Calculated properties

transition-state theory on optB88-vdW//r2SCAN+rVV10 (no better than guessing on published processes) predicts that the initial uptake of (ethylcyclopentadienyl)(pyrrolyl)ruthenium after the inhibitor bis(dimethylamino)dimethylsilane (100 Pa; a layer with a one-molecule gap in each cell wherever it stays, which leaves SiOCH with none) on bare Ru(0001) vs. methylated a-SiO₂ as a SiOCH model (2.8 nm⁻² Si-CH₃, 1.4 nm⁻² OH) (precursor pressure of 10 Pa) (remark: r2SCAN+rVV10 missed its lab check on sticking probabilities; first steps on ideal surfaces, not a film's selectivity; one patch of a glass that a learned potential made; the limits are for a further step that takes 1 s or no time; the slab may have a lower form; this approach missed its lab check on selectivity; uptake on Ru(0001) is rough) has a lower limit of log10 of the uptake rate on Ru(0001) over that on SiOCH (250 °C) of 5.0 and a upper limit of log10 of the uptake rate on Ru(0001) over that on SiOCH (250 °C) of 8.2.